DFT results

formula & space group & theory & remark & result \\
\hline
cubic Ni₇Ir & Fm3̄m & r²SCAN & - & density 11.22 g/cm3; energy above the convex hull of competing phases 16 meV atom⁻¹; E_coh 4.95 eV per atom; DOS at the Fermi level 1.27 per eV per atom \\
anti-ThCr2Si2-type La₂BiO₂(103)/cubic SnTe(110) & - & r²SCAN+rVV10 & this method failed a lab check: work of separation & work of interfacial separation 0.744 J/m² \\
C2/m BiSe2(10-1) on I4/m Ga2Te5(100) & - & r²SCAN+rVV10 with HSE06 band edges & - & hole barrier from BiSe₂ into Ga₂Te₅ 0.149 eV; electron barrier from Ga₂Te₅ into BiSe₂ -0.402 eV \\
I4/mmm Ca4P2O(001) on P63mc AlN(10-10) & - & r²SCAN+rVV10 & - & work of interfacial separation 1.19 J/m²; shortest interatomic distance across the interface 2.30 Å; dipole-induced potential shift at the interface -1.10 eV \\
P63/mmc WS2(0001) on I4/mmm Sr3Ti2O7(001) & - & r²SCAN+rVV10 & - & work of interfacial separation 0.418 J/m²; shortest interatomic distance across the interface 3.13 Å; dipole-induced potential shift at the interface 0.511 eV \\
F-43m AlSb(110) on C2/m As2Te3(201) & - & r²SCAN+rVV10 with HSE06 band edges & - & hole barrier from AlSb into As₂Te₃ 0.343 eV; electron barrier from As₂Te₃ into AlSb 1.23 eV \\
P6/mmm TaB2(10-11) on F-43m NbFeSb(110) & - & r²SCAN+rVV10 & - & shortest interatomic distance across the interface 2.18 Å; dipole-induced potential shift at the interface 0.640 eV \\
hexagonal BN(0001)/rhombohedral KLaO₂(0001) & - & r²SCAN+rVV10 & - & work of interfacial separation 0.196 J/m²; shortest interatomic distance across the interface 3.21 Å; dipole-induced potential shift at the interface 0.216 eV \\
cubic TiN(100)/rhombohedral Bi₂Te₂S(0001), coincidence cell 2 & - & r²SCAN+rVV10 & this method failed a lab check: work of separation & work of interfacial separation 0.570 J/m² \\
zircon-type HfSiO₄(100)/trigonal Pr₂O₃(0001) & - & r²SCAN+rVV10 with HSE06 band edges & 4f levels left out & hole barrier from HfSiO₄ into Pr₂O₃ -1.16 eV; electron barrier from Pr₂O₃ into HfSiO₄ 0.934 eV \\
fcc Ag(111)/tetragonal HfO₂(100), coincidence cell 4 & - & r²SCAN+rVV10 & - & shortest interatomic distance across the interface 2.43 Å; dipole-induced potential shift at the interface 0.834 eV \\
tetragonal Hf₅N₄ & I4/m & r²SCAN & - & net magnetic moment μ 0.00 Bohr magnetons per atom \\